Calculated properties

ordered Hf0.5Zr0.5SnS4, (100) thin film, about 12 Å thick, with Te for the outermost S / GGA-PBEsol / vacuum work function 5.20 eV